Relaxed structures from a DFT study of the reaction N-Zr(C5H5)(NMe2)2* + NH3 + NH3 → N-Zr(C5H5)(NH2)(NMe2)* + HNMe2 + NH3 (co-reactant's ligand exchange; following N-H* + ZrCp(NMe2)3 → N-Zr(C5H5)(NMe2)2* + HNMe2; the grafted Zr is bonded to one NH of the surface) on β-Si3N4(0001) with 6.0 NH2 and 6.0 NH per nm²

They can include metastable forms, forms that only their symmetry keeps from distorting, and reference structures, such as a clean host or a free molecule. Many lattices were held, and may come from another functional. Learned potentials proposed many of the starting structures, and made any amorphous part.

A slab (9 C, 67 H, 73 N, 45 Si and 1 Zr atoms), relaxed in r2SCAN+rVV10 with the first 60 atoms held:
195
Lattice="13.1581 0 0 -6.5791 11.3953 0 0 0 27.5" pbc="T T F"
H 10.907 0.976 6
H 6.859 1.361 6
H 1.971 1.461 6
H 4.328 4.775 6
H 0.28 5.159 6
H 8.55 5.26 6
H -2.251 8.573 6
H 6.859 8.958 6
H 1.971 9.058 6
H 4.546 1.866 6.36
H -0.657 2.727 6.36
H 9.269 3.005 6.359
H -2.033 5.664 6.36
H 5.922 6.525 6.36
H 2.689 6.803 6.359
H 4.546 9.463 6.36
H -0.657 10.323 6.36
H -3.89 10.602 6.359
N 8.772 0 7.197
Si 10.487 0.212 7.197
Si 7.731 1.379 7.197
Si 1.52 2.207 7.197
N -0.203 2.392 7.197
N 4.609 2.426 7.197
N 8.752 2.779 7.197
N 2.193 3.798 7.197
Si 3.908 4.011 7.197
Si 1.152 5.177 7.197
Si 8.099 6.006 7.197
N -1.97 6.225 7.197
N 6.376 6.191 7.197
N 2.173 6.577 7.197
N -4.386 7.597 7.197
Si -2.672 7.809 7.197
Si 7.731 8.975 7.197
Si 1.52 9.804 7.197
N -0.203 9.989 7.197
N 4.609 10.023 7.197
N -4.406 10.375 7.197
N 4.386 0 8.649
N 10.985 1.02 8.649
N 1.97 1.372 8.649
N 6.783 1.406 8.649
Si 5.059 1.591 8.649
Si -1.152 2.42 8.649
Si 9.251 3.586 8.649
N -2.193 3.799 8.649
N 4.406 4.818 8.649
N 0.203 5.205 8.649
N 8.549 5.171 8.649
Si -1.52 5.389 8.649
Si 5.427 6.218 8.649
Si 2.672 7.384 8.649
N 4.386 7.597 8.649
N -2.173 8.617 8.649
N 1.97 8.969 8.649
N 6.782 9.003 8.649
Si 5.059 9.188 8.649
Si -1.152 10.017 8.649
Si -3.908 11.183 8.649
N 8.773 -0.001 10.129
Si 10.494 0.201 10.099
Si 7.739 1.39 10.099
Si 1.505 2.214 10.095
N -0.22 2.394 10.096
N 4.611 2.413 10.089
N 8.762 2.792 10.094
N 2.189 3.802 10.126
Si 3.909 4.001 10.099
Si 1.155 5.193 10.12
Si 8.085 6.007 10.1
N -1.955 6.21 10.096
N 6.362 6.193 10.093
N 2.18 6.593 10.094
N -4.383 7.596 10.134
Si -2.661 7.794 10.103
Si 7.737 8.984 10.102
Si 1.503 9.804 10.099
N -0.223 9.99 10.096
N 4.62 10.012 10.094
N -4.4 10.387 10.093
N 1.95 1.381 11.545
N 6.79 1.422 11.547
Si 5.071 1.59 11.547
N 4.415 4.799 11.547
Si -3.919 11.205 11.546
N 4.379 0.002 11.646
N 10.992 1.005 11.554
Si -1.16 2.409 11.559
Si 9.25 3.604 11.553
N 0.228 5.232 11.594
N 8.532 5.176 11.555
Si -1.489 5.385 11.557
Si 5.411 6.205 11.551
Si 2.67 7.4 11.555
N 4.389 7.601 11.638
N -2.167 8.593 11.563
N 1.943 8.971 11.553
N 6.795 9.016 11.557
Si 5.075 9.186 11.555
Si -1.172 10.007 11.556
N -2.188 3.8 11.652
N -0.151 2.425 12.948
N 4.572 2.455 12.927
N 8.752 2.732 12.935
N -2.043 6.237 12.932
N 6.413 6.212 12.934
N 2.212 6.525 12.941
N -0.172 10.037 12.944
N 4.554 10.05 12.937
N -4.426 10.327 12.924
Si 10.458 0.223 13.005
Si 7.717 1.375 13.008
Si 1.553 2.224 13.004
Si 3.905 4.027 13.017
Si 8.102 6.007 13.013
Si -2.695 7.815 13.025
Si 7.713 8.958 13.024
Si 1.526 9.816 13.006
Si 1.159 5.181 13.096
N 8.756 0.008 13.16
N 2.204 3.803 13.16
N 8.761 7.596 13.19
H 4.166 1.822 13.617
H 9.513 2.663 13.614
H -0.473 3.131 13.613
H -2.514 5.597 13.571
H 2.981 6.484 13.61
H 6.052 6.858 13.635
H 4.12 9.418 13.613
H -0.472 10.773 13.588
H -3.762 10.46 13.677
H -0.58 5.801 14.331
N 10.891 1.141 14.403
N 6.717 1.306 14.419
N 2.133 1.383 14.405
N 4.322 4.889 14.435
N 8.639 5.157 14.432
H 1.821 8.002 14.439
N 6.727 8.9 14.437
H -1.272 9.031 14.443
N 2.095 8.976 14.394
H 11.878 1.346 14.465
H 6.052 2.057 14.549
H 8.289 4.208 14.51
N -2.158 8.538 14.501
N 0.25 5.245 14.55
H 6.041 9.628 14.583
H 1.678 0.516 14.658
H 5.282 5.067 14.683
H -2.823 9.058 15.056
H 2.208 1.996 15.207
H 3.701 4.757 15.23
H 10.546 0.764 15.277
H 7.229 1.118 15.272
H 8.443 5.68 15.279
H 7.192 8.634 15.295
H 1.945 9.445 15.278
H -0.102 2.108 15.627
H -2.514 5.254 15.644
H -1.979 6.781 15.739
H 3.597 6.792 16.001
H 1.872 7.126 16.109
N -1.949 5.874 16.225
H -0.563 8.041 16.546
C -0.143 2.551 16.608
C 2.712 6.673 16.646
Zr 0.33 5.066 16.687
H 10.898 3.196 16.815
N 2.423 5.286 16.955
H -2.459 5.999 17.104
C -1.263 3.142 17.231
H 1.967 2.354 17.279
H 4.458 4.819 17.32
C 0.962 2.702 17.469
H 2.872 7.277 17.554
C -0.237 8.036 17.591
H 0.661 8.679 17.649
C 3.466 4.758 17.804
H 3.293 3.712 18.059
N 0.029 6.697 18.069
H -1.02 8.552 18.181
C -0.848 3.638 18.493
C 0.525 3.363 18.64
H 3.55 5.324 18.748
H -1.866 6.515 18.955
N -2.883 6.509 19.099
H -1.474 4.156 19.206
H -3.158 7.454 19.343
C 0.628 6.765 19.384
H 1.61 7.271 19.384
H 1.147 3.623 19.485
H 0.772 5.768 19.807
H -3.077 5.937 19.914
H -0.008 7.331 20.09

A slab (9 C, 67 H, 73 N, 45 Si and 1 Zr atoms), relaxed in r2SCAN+rVV10 with the first 60 atoms held:
195
Lattice="13.1581 0 0 -6.5791 11.3953 0 0 0 27.5" pbc="T T F"
H 10.907 0.976 6
H 6.859 1.361 6
H 1.971 1.461 6
H 4.328 4.775 6
H 0.28 5.159 6
H 8.55 5.26 6
H -2.251 8.573 6
H 6.859 8.958 6
H 1.971 9.058 6
H 4.546 1.866 6.36
H -0.657 2.727 6.36
H 9.269 3.005 6.359
H -2.033 5.664 6.36
H 5.922 6.525 6.36
H 2.689 6.803 6.359
H 4.546 9.463 6.36
H -0.657 10.323 6.36
H -3.89 10.602 6.359
N 8.772 0 7.197
Si 10.487 0.212 7.197
Si 7.731 1.379 7.197
Si 1.52 2.207 7.197
N -0.203 2.392 7.197
N 4.609 2.426 7.197
N 8.752 2.779 7.197
N 2.193 3.798 7.197
Si 3.908 4.011 7.197
Si 1.152 5.177 7.197
Si 8.099 6.006 7.197
N -1.97 6.225 7.197
N 6.376 6.191 7.197
N 2.173 6.577 7.197
N -4.386 7.597 7.197
Si -2.672 7.809 7.197
Si 7.731 8.975 7.197
Si 1.52 9.804 7.197
N -0.203 9.989 7.197
N 4.609 10.023 7.197
N -4.406 10.375 7.197
N 4.386 0 8.649
N 10.985 1.02 8.649
N 1.97 1.372 8.649
N 6.783 1.406 8.649
Si 5.059 1.591 8.649
Si -1.152 2.42 8.649
Si 9.251 3.586 8.649
N -2.193 3.799 8.649
N 4.406 4.818 8.649
N 0.203 5.205 8.649
N 8.549 5.171 8.649
Si -1.52 5.389 8.649
Si 5.427 6.218 8.649
Si 2.672 7.384 8.649
N 4.386 7.597 8.649
N -2.173 8.617 8.649
N 1.97 8.969 8.649
N 6.782 9.003 8.649
Si 5.059 9.188 8.649
Si -1.152 10.017 8.649
Si -3.908 11.183 8.649
N 8.773 -0.001 10.128
Si 10.494 0.201 10.098
Si 7.74 1.391 10.099
Si 1.506 2.214 10.094
N -0.219 2.394 10.094
N 4.612 2.414 10.09
N 8.762 2.793 10.095
N 2.19 3.801 10.125
Si 3.91 4.001 10.1
Si 1.154 5.191 10.117
Si 8.086 6.008 10.101
N -1.955 6.21 10.098
N 6.362 6.194 10.092
N 2.179 6.591 10.094
N -4.383 7.597 10.132
Si -2.661 7.795 10.106
Si 7.738 8.984 10.1
Si 1.503 9.804 10.098
N -0.222 9.99 10.095
N 4.618 10.012 10.093
N -4.399 10.386 10.091
N 1.953 1.377 11.541
N 6.792 1.422 11.546
Si 5.074 1.591 11.548
N 4.416 4.801 11.548
N 1.944 8.97 11.549
Si -3.916 11.202 11.544
N 4.381 0.003 11.647
N 10.992 1.007 11.55
Si -1.158 2.411 11.558
Si 9.249 3.608 11.556
N 0.226 5.223 11.587
N 8.533 5.179 11.555
Si -1.492 5.387 11.562
Si 5.415 6.207 11.552
Si 2.666 7.396 11.557
N 4.386 7.599 11.643
N -2.167 8.595 11.565
N 6.793 9.015 11.553
Si 5.073 9.184 11.554
Si -1.17 10.005 11.556
N -2.188 3.8 11.654
N -0.146 2.419 12.946
N 4.584 2.459 12.933
N 8.744 2.738 12.937
N -2.03 6.245 12.939
N 6.417 6.209 12.935
N 2.194 6.522 12.945
N -0.168 10.035 12.942
N 4.553 10.053 12.932
N -4.422 10.325 12.923
Si 10.458 0.227 13
Si 7.717 1.378 13.008
Si 1.558 2.217 12.999
Si 3.908 4.028 13.015
Si 8.11 6.007 13.019
Si -2.687 7.819 13.035
Si 7.716 8.955 13.017
Si 1.529 9.821 12.997
Si 1.154 5.163 13.086
N 8.757 0.012 13.153
N 2.21 3.795 13.154
N 8.766 7.598 13.187
H 4.166 1.826 13.615
H 9.496 2.687 13.626
H -0.463 3.131 13.608
H -2.473 5.616 13.611
H 2.97 6.469 13.607
H 6.062 6.861 13.634
H 4.119 9.422 13.608
H -3.707 10.386 13.641
H -0.47 10.769 13.587
H -0.61 5.716 14.344
N 10.89 1.139 14.402
N 6.72 1.293 14.421
N 2.151 1.375 14.393
N 4.309 4.911 14.436
N 8.661 5.172 14.43
H 1.846 8.009 14.42
N 6.72 8.897 14.424
N 2.115 8.983 14.38
H 11.876 1.353 14.457
N 0.233 5.167 14.533
N -2.184 8.58 14.498
H -1.305 9.082 14.494
H 1.744 0.478 14.619
H 6.058 2.044 14.565
H 8.305 4.237 14.579
H 6.04 9.631 14.568
H 5.27 5.091 14.684
H -2.87 8.998 15.108
H 2.21 1.969 15.21
H 3.709 4.738 15.235
H 10.559 0.746 15.275
H 7.229 1.081 15.27
H 8.639 5.725 15.278
H 7.183 8.631 15.282
H 1.975 9.449 15.267
H -0.038 2.052 15.575
H -2.436 5.206 15.853
H -1.939 6.729 15.916
H 3.227 6.903 15.908
H 1.499 7.214 16.111
N -1.867 5.839 16.415
C -0.133 2.482 16.558
C 2.39 6.82 16.62
H 10.864 2.986 16.723
Zr 0.131 4.984 16.651
N 2.155 5.464 17.053
C -1.31 2.971 17.171
H -1.145 8.088 17.198
H 1.976 2.427 17.271
H 4.214 5.058 17.332
C 0.941 2.684 17.45
H 2.612 7.505 17.46
H 0.482 8.528 17.764
C 3.251 5.01 17.872
C -0.463 8.06 18.048
H -2.947 5.998 18.095
H 3.11 3.98 18.202
C -0.959 3.467 18.45
N -0.226 6.667 18.467
C 0.431 3.29 18.62
H 3.384 5.633 18.776
H -1.143 6.327 18.785
H -0.9 8.644 18.869
N -3.141 6.106 19.108
H -1.628 3.941 19.155
H -3.723 6.929 19.227
H 1.653 7.027 19.339
H 9.457 5.313 19.405
H 1.013 3.569 19.487
C 0.669 6.658 19.629
H 0.78 5.643 20.009
H 0.281 7.294 20.436

A slab (9 C, 67 H, 73 N, 45 Si and 1 Zr atoms), relaxed in r2SCAN+rVV10 with the first 60 atoms held:
195
Lattice="13.1581 0 0 -6.5791 11.3953 0 0 0 27.5" pbc="T T F"
H 10.907 0.976 6
H 6.859 1.361 6
H 1.971 1.461 6
H 4.328 4.775 6
H 0.28 5.159 6
H 8.55 5.26 6
H -2.251 8.573 6
H 6.859 8.958 6
H 1.971 9.058 6
H 4.546 1.866 6.36
H -0.657 2.727 6.36
H 9.269 3.005 6.359
H -2.033 5.664 6.36
H 5.922 6.525 6.36
H 2.689 6.803 6.359
H 4.546 9.463 6.36
H -0.657 10.323 6.36
H -3.89 10.602 6.359
N 8.772 0 7.197
Si 10.487 0.212 7.197
Si 7.731 1.379 7.197
Si 1.52 2.207 7.197
N -0.203 2.392 7.197
N 4.609 2.426 7.197
N 8.752 2.779 7.197
N 2.193 3.798 7.197
Si 3.908 4.011 7.197
Si 1.152 5.177 7.197
Si 8.099 6.006 7.197
N -1.97 6.225 7.197
N 6.376 6.191 7.197
N 2.173 6.577 7.197
N -4.386 7.597 7.197
Si -2.672 7.809 7.197
Si 7.731 8.975 7.197
Si 1.52 9.804 7.197
N -0.203 9.989 7.197
N 4.609 10.023 7.197
N -4.406 10.375 7.197
N 4.386 0 8.649
N 10.985 1.02 8.649
N 1.97 1.372 8.649
N 6.783 1.406 8.649
Si 5.059 1.591 8.649
Si -1.152 2.42 8.649
Si 9.251 3.586 8.649
N -2.193 3.799 8.649
N 4.406 4.818 8.649
N 0.203 5.205 8.649
N 8.549 5.171 8.649
Si -1.52 5.389 8.649
Si 5.427 6.218 8.649
Si 2.672 7.384 8.649
N 4.386 7.597 8.649
N -2.173 8.617 8.649
N 1.97 8.969 8.649
N 6.782 9.003 8.649
Si 5.059 9.188 8.649
Si -1.152 10.017 8.649
Si -3.908 11.183 8.649
N 8.773 0 10.131
Si 10.495 0.201 10.101
Si 7.739 1.389 10.1
Si 1.504 2.214 10.097
N -0.222 2.393 10.098
N 4.613 2.412 10.09
N 8.762 2.792 10.095
N 2.187 3.802 10.124
Si 3.907 3.999 10.095
Si 1.152 5.192 10.12
Si 8.085 6.006 10.1
N -1.957 6.21 10.096
N 6.363 6.192 10.092
N 2.176 6.592 10.093
N -4.383 7.596 10.134
Si -2.661 7.795 10.1
Si 7.738 8.985 10.101
Si 1.505 9.804 10.102
N -0.221 9.992 10.095
N 4.618 10.011 10.093
N -4.4 10.388 10.094
N 1.95 1.385 11.548
N 4.412 4.799 11.537
Si 5.41 6.202 11.548
Si -3.92 11.209 11.548
N 10.993 1.001 11.558
N 6.794 1.42 11.552
Si 5.074 1.595 11.552
Si -1.16 2.408 11.564
Si 9.25 3.601 11.555
N 0.223 5.23 11.593
N 8.533 5.174 11.557
Si -1.493 5.388 11.56
Si 2.666 7.396 11.555
N 4.386 7.595 11.634
N -2.166 8.601 11.554
N 1.946 8.97 11.556
N 6.793 9.013 11.553
Si 5.073 9.178 11.55
Si -1.168 10.013 11.554
N 4.379 0.006 11.652
N -2.189 3.8 11.658
N 4.576 2.468 12.931
N 8.759 2.723 12.939
N 6.414 6.211 12.931
N -2.047 6.252 12.933
N 2.196 6.529 12.938
N -0.164 10.04 12.941
N 4.556 10.036 12.933
N -4.436 10.332 12.924
Si 10.472 0.212 13.01
Si 7.725 1.362 13.013
Si 1.548 2.225 13.01
N -0.153 2.415 12.953
Si 3.897 4.038 13.006
Si 8.103 6.01 13.011
Si -2.703 7.831 13.012
Si 7.706 8.961 13.022
Si 1.533 9.8 13.018
Si 1.151 5.182 13.096
N 2.197 3.805 13.158
N 8.757 7.601 13.188
N 2.189 11.391 13.176
H 4.166 1.836 13.619
H 9.525 2.657 13.612
H -0.489 3.088 13.644
H -2.517 5.613 13.575
H 2.953 6.509 13.621
H 6.048 6.855 13.631
H 4.131 9.402 13.612
H -0.454 10.79 13.575
H -3.756 10.442 13.667
H -0.593 5.816 14.305
N 10.924 1.102 14.419
N 6.718 1.29 14.418
N 2.135 1.391 14.412
N 4.294 4.935 14.402
N 8.645 5.163 14.434
N 6.721 8.896 14.436
N 2.084 8.964 14.425
H -1.313 9.15 14.384
H 11.914 1.284 14.531
H 8.315 4.205 14.493
N 0.229 5.258 14.546
H 1.766 8.01 14.544
N -2.174 8.618 14.457
H 6.054 2.041 14.551
H 6.033 9.62 14.588
H 1.703 0.516 14.673
H 5.245 5.111 14.682
H -2.852 9.069 15.054
H 2.268 1.999 15.209
H 3.635 4.844 15.168
H 10.523 0.752 15.28
H 7.213 1.075 15.275
H 8.395 5.671 15.277
H 7.182 8.616 15.291
H 1.981 9.489 15.285
H -1.881 7.039 15.603
H -2.539 5.554 15.717
H 11.196 2.975 15.896
N -1.902 6.194 16.192
H 0.487 1.986 16.36
H -0.346 8.234 16.418
H 4.125 6.141 16.604
Zr 0.251 5.122 16.675
C -1.371 3.134 16.788
H 4.172 3.802 16.868
H 2.632 7.051 16.856
C -0.073 2.624 17.031
N 2.385 4.952 16.951
H 2.699 2.866 17.129
H -2.361 6.463 17.066
C 3.177 6.157 17.165
C 3.186 3.815 17.364
C 0.03 8.215 17.443
H 0.938 8.847 17.47
C -1.743 3.91 17.908
N 0.32 6.871 17.884
H 10.487 4.451 18.023
H -0.714 8.731 18.083
H 3.452 6.274 18.227
C 0.346 3.09 18.304
H 3.391 3.823 18.452
H 1.285 2.875 18.788
C -0.687 3.882 18.842
H -1.623 6.791 18.94
N -2.622 6.923 19.11
C 0.933 6.899 19.196
H 1.785 7.597 19.234
H 1.305 5.91 19.477
H -2.747 7.868 19.457
H -0.663 4.396 19.793
H -2.885 6.298 19.864
H 0.228 7.23 19.983

A slab (9 C, 67 H, 73 N, 45 Si and 1 Zr atoms), relaxed in r2SCAN+rVV10 with the first 60 atoms held:
195
Lattice="13.1581 0 0 -6.5791 11.3953 0 0 0 27.5" pbc="T T F"
H 10.907 0.976 6
H 6.859 1.361 6
H 1.971 1.461 6
H 4.328 4.775 6
H 0.28 5.159 6
H 8.55 5.26 6
H -2.251 8.573 6
H 6.859 8.958 6
H 1.971 9.058 6
H 4.546 1.866 6.36
H -0.657 2.727 6.36
H 9.269 3.005 6.359
H -2.033 5.664 6.36
H 5.922 6.525 6.36
H 2.689 6.803 6.359
H 4.546 9.463 6.36
H -0.657 10.323 6.36
H -3.89 10.602 6.359
N 8.772 0 7.197
Si 10.487 0.212 7.197
Si 7.731 1.379 7.197
Si 1.52 2.207 7.197
N -0.203 2.392 7.197
N 4.609 2.426 7.197
N 8.752 2.779 7.197
N 2.193 3.798 7.197
Si 3.908 4.011 7.197
Si 1.152 5.177 7.197
Si 8.099 6.006 7.197
N -1.97 6.225 7.197
N 6.376 6.191 7.197
N 2.173 6.577 7.197
N -4.386 7.597 7.197
Si -2.672 7.809 7.197
Si 7.731 8.975 7.197
Si 1.52 9.804 7.197
N -0.203 9.989 7.197
N 4.609 10.023 7.197
N -4.406 10.375 7.197
N 4.386 0 8.649
N 10.985 1.02 8.649
N 1.97 1.372 8.649
N 6.783 1.406 8.649
Si 5.059 1.591 8.649
Si -1.152 2.42 8.649
Si 9.251 3.586 8.649
N -2.193 3.799 8.649
N 4.406 4.818 8.649
N 0.203 5.205 8.649
N 8.549 5.171 8.649
Si -1.52 5.389 8.649
Si 5.427 6.218 8.649
Si 2.672 7.384 8.649
N 4.386 7.597 8.649
N -2.173 8.617 8.649
N 1.97 8.969 8.649
N 6.782 9.003 8.649
Si 5.059 9.188 8.649
Si -1.152 10.017 8.649
Si -3.908 11.183 8.649
N 8.772 -0.001 10.128
Si 10.494 0.201 10.099
Si 7.739 1.39 10.099
Si 1.505 2.214 10.096
N -0.22 2.394 10.096
N 4.611 2.413 10.089
N 8.761 2.793 10.095
N 2.189 3.802 10.126
Si 3.909 4 10.1
Si 1.155 5.193 10.12
Si 8.085 6.007 10.1
N -1.955 6.21 10.096
N 6.362 6.192 10.093
N 2.18 6.592 10.094
N -4.383 7.596 10.134
Si -2.662 7.794 10.103
Si 7.737 8.984 10.101
Si 1.503 9.804 10.099
N -0.223 9.989 10.096
N 4.62 10.013 10.093
N -4.4 10.387 10.093
N 1.95 1.381 11.546
N 6.791 1.421 11.548
Si 5.071 1.589 11.547
N 4.416 4.798 11.548
Si -3.919 11.205 11.546
N 4.378 0.002 11.645
N 10.991 1.005 11.553
Si -1.16 2.409 11.559
Si 9.249 3.604 11.554
N 0.228 5.232 11.594
N 8.531 5.176 11.556
Si -1.489 5.386 11.558
Si 5.411 6.204 11.551
Si 2.67 7.399 11.554
N 4.389 7.601 11.637
N -2.168 8.593 11.563
N 1.943 8.97 11.552
N 6.795 9.016 11.556
Si 5.075 9.185 11.554
Si -1.172 10.006 11.555
N -2.189 3.8 11.653
N -0.151 2.425 12.948
N 4.573 2.454 12.928
N 8.75 2.732 12.937
N -2.042 6.238 12.933
N 6.412 6.213 12.934
N 2.213 6.524 12.939
N -0.172 10.035 12.943
N 4.553 10.049 12.935
N -4.428 10.327 12.924
Si 10.458 0.223 13.004
Si 7.716 1.373 13.01
Si 1.552 2.224 13.006
Si 3.906 4.026 13.019
Si 8.101 6.007 13.013
Si -2.697 7.815 13.025
Si 7.711 8.959 13.023
Si 1.526 9.815 13.004
Si 1.161 5.181 13.096
N 8.757 0.007 13.16
N 2.204 3.801 13.161
N 8.759 7.597 13.189
H 4.171 1.821 13.62
H 9.511 2.664 13.615
H -0.477 3.126 13.616
H -2.514 5.598 13.571
H 2.981 6.486 13.611
H 6.052 6.861 13.634
H 4.119 9.416 13.61
H -0.472 10.771 13.587
H -3.768 10.466 13.68
H -0.575 5.806 14.332
N 10.894 1.138 14.404
N 6.718 1.295 14.421
N 2.126 1.381 14.409
N 4.324 4.887 14.437
N 8.641 5.158 14.432
H 1.816 8.002 14.436
N 6.723 8.902 14.434
H -1.269 9.025 14.437
N 2.095 8.974 14.391
H 11.882 1.338 14.468
H 8.292 4.209 14.511
N -2.158 8.538 14.5
H 6.057 2.047 14.567
N 0.255 5.251 14.552
H 6.035 9.627 14.579
H 1.664 0.517 14.66
H 5.284 5.07 14.68
H -2.818 9.071 15.049
H 2.195 1.994 15.211
H 3.707 4.755 15.234
H 10.544 0.763 15.277
H 7.222 1.075 15.271
H 8.451 5.679 15.282
H 7.18 8.627 15.293
H 1.948 9.442 15.276
H -2.5 5.246 15.641
H -0.126 2.118 15.657
H -1.983 6.78 15.728
H 3.618 6.788 15.989
H 1.899 7.144 16.104
N -1.945 5.877 16.219
H -0.604 8.071 16.524
C -0.151 2.568 16.636
C 2.736 6.685 16.639
Zr 0.336 5.086 16.688
H 10.895 3.219 16.867
N 2.43 5.303 16.961
H -2.46 6.001 17.096
H 1.97 2.379 17.276
C -1.261 3.167 17.27
H 4.464 4.838 17.339
C 0.968 2.726 17.478
H 2.909 7.292 17.542
C -0.238 8.078 17.555
H 0.659 8.725 17.573
C 3.469 4.774 17.815
N 0.05 6.745 18.036
H 3.296 3.726 18.065
H -0.998 8.598 18.171
C -0.827 3.674 18.522
C 0.548 3.398 18.651
H 3.545 5.336 18.763
H -1.845 6.58 18.921
N -2.863 6.574 19.058
H -1.442 4.2 19.238
H -3.148 7.532 19.234
C 0.668 6.829 19.341
H 1.616 7.394 19.331
H 1.182 3.666 19.484
H 0.884 5.837 19.744
H -3.06 6.057 19.908
H 0.013 7.346 20.07

A slab (9 C, 67 H, 73 N, 45 Si and 1 Zr atoms), relaxed in r2SCAN+rVV10 with the first 60 atoms held:
195
Lattice="13.1581 0 0 -6.5791 11.3953 0 0 0 27.5" pbc="T T F"
H 10.907 0.976 6
H 6.859 1.361 6
H 1.971 1.461 6
H 4.328 4.775 6
H 0.28 5.159 6
H 8.55 5.26 6
H -2.251 8.573 6
H 6.859 8.958 6
H 1.971 9.058 6
H 4.546 1.866 6.36
H -0.657 2.727 6.36
H 9.269 3.005 6.359
H -2.033 5.664 6.36
H 5.922 6.525 6.36
H 2.689 6.803 6.359
H 4.546 9.463 6.36
H -0.657 10.323 6.36
H -3.89 10.602 6.359
N 8.772 0 7.197
Si 10.487 0.212 7.197
Si 7.731 1.379 7.197
Si 1.52 2.207 7.197
N -0.203 2.392 7.197
N 4.609 2.426 7.197
N 8.752 2.779 7.197
N 2.193 3.798 7.197
Si 3.908 4.011 7.197
Si 1.152 5.177 7.197
Si 8.099 6.006 7.197
N -1.97 6.225 7.197
N 6.376 6.191 7.197
N 2.173 6.577 7.197
N -4.386 7.597 7.197
Si -2.672 7.809 7.197
Si 7.731 8.975 7.197
Si 1.52 9.804 7.197
N -0.203 9.989 7.197
N 4.609 10.023 7.197
N -4.406 10.375 7.197
N 4.386 0 8.649
N 10.985 1.02 8.649
N 1.97 1.372 8.649
N 6.783 1.406 8.649
Si 5.059 1.591 8.649
Si -1.152 2.42 8.649
Si 9.251 3.586 8.649
N -2.193 3.799 8.649
N 4.406 4.818 8.649
N 0.203 5.205 8.649
N 8.549 5.171 8.649
Si -1.52 5.389 8.649
Si 5.427 6.218 8.649
Si 2.672 7.384 8.649
N 4.386 7.597 8.649
N -2.173 8.617 8.649
N 1.97 8.969 8.649
N 6.782 9.003 8.649
Si 5.059 9.188 8.649
Si -1.152 10.017 8.649
Si -3.908 11.183 8.649
Si 10.493 0.203 10.1
Si 7.74 1.389 10.1
Si 1.506 2.213 10.093
N -0.219 2.397 10.093
N 4.616 2.412 10.094
N 8.76 2.792 10.094
N 2.19 3.801 10.124
Si 3.91 3.999 10.099
Si 1.153 5.191 10.116
Si 8.084 6.007 10.1
N -1.957 6.212 10.097
N 6.36 6.196 10.092
N 2.179 6.59 10.096
N -4.381 7.596 10.133
Si -2.66 7.796 10.104
Si 7.739 8.982 10.099
Si 1.505 9.801 10.101
N -0.22 9.987 10.098
N 4.618 10.013 10.092
N -4.395 10.382 10.09
N 2.193 11.392 10.132
N 10.989 1.017 11.548
N 1.959 1.375 11.534
N 4.414 4.801 11.548
Si 5.409 6.21 11.548
N 6.792 9.009 11.549
Si -3.912 11.199 11.543
N 6.795 1.419 11.553
Si 5.075 1.587 11.555
Si -1.159 2.419 11.556
Si 9.248 3.607 11.553
N 0.22 5.228 11.583
N 8.522 5.174 11.555
Si -1.496 5.392 11.563
Si 2.662 7.388 11.562
N 4.38 7.601 11.648
N -2.163 8.595 11.566
N 1.946 8.964 11.555
Si 5.074 9.187 11.551
Si -1.158 10.002 11.565
N -2.192 3.807 11.65
N -2.191 11.391 11.656
N -0.15 2.42 12.936
N 4.575 2.451 12.94
N 8.758 2.73 12.935
N 6.404 6.222 12.933
N -2.04 6.25 12.945
N 4.582 10.07 12.928
N -4.428 10.323 12.917
Si 10.483 0.24 13.008
Si 7.726 1.373 13.012
Si 1.548 2.209 12.993
Si 3.902 4.02 13.009
Si 8.093 6.002 13.016
N 2.193 6.508 12.959
Si -2.707 7.823 13.025
Si 7.708 8.956 13.017
Si 1.558 9.819 13.009
N -0.148 10.027 12.959
N 2.206 3.791 13.148
Si 1.137 5.144 13.084
N 8.776 0.014 13.171
N 8.751 7.592 13.187
H 4.131 1.824 13.616
H 9.519 2.676 13.613
H -0.464 3.106 13.627
H -2.492 5.61 13.601
H 3.005 6.372 13.569
H 6.058 6.893 13.618
H 4.149 9.443 13.608
H -0.431 10.79 13.581
H -3.736 10.409 13.653
H -0.582 5.779 14.31
N 10.921 1.142 14.421
N 6.723 1.286 14.417
N 2.124 1.38 14.392
N 4.32 4.927 14.421
N 8.628 5.146 14.413
H 2.202 7.973 14.357
N 6.719 8.901 14.43
N 2.208 8.983 14.363
H -1.422 9.244 14.418
H 11.908 1.338 14.536
H 6.037 2.018 14.546
H 8.324 4.185 14.496
N 0.178 5.116 14.506
N -2.224 8.627 14.477
H 1.698 0.478 14.564
H 5.298 5.119 14.589
H 6.058 9.649 14.587
H -2.945 8.997 15.08
H 1.971 1.995 15.189
H 10.519 0.777 15.277
H 7.219 1.085 15.276
H 3.852 4.606 15.261
H 8.523 5.639 15.291
H 7.173 8.604 15.283
H 2.234 9.413 15.274
H 0.732 7.791 15.422
H -0.838 7.668 15.715
H -2.651 6.169 15.859
H 10.678 3.505 16.127
H 2.69 6.865 16.143
N 0.078 7.459 16.125
H 0.855 1.03 16.607
Zr 0.23 5.063 16.642
H -0.639 1.969 16.652
C -2.288 5.64 16.728
H 2.947 2.035 16.898
N 1.112 3.117 16.95
C -2.182 4.237 16.869
H 0.183 8.068 16.941
C 0.356 1.885 17.092
C 2.841 6.72 17.217
H 3.087 3.753 17.317
H 3.859 6.309 17.333
C 2.46 2.868 17.434
H 2.853 7.721 17.692
N 1.845 5.834 17.775
C -1.772 6.238 17.9
C -1.593 3.977 18.131
H -1.696 7.3 18.085
H 0.236 1.596 18.154
H 2.468 2.587 18.503
H -1.381 3.007 18.552
C -1.34 5.213 18.765
H 0.795 7.582 18.875
N 0.518 8.557 18.989
C 2.196 5.455 19.126
H 3.206 5.014 19.185
H 1.325 9.053 19.352
H 1.494 4.713 19.516
H -0.893 5.348 19.741
H -0.188 8.585 19.717
H 2.199 6.317 19.819
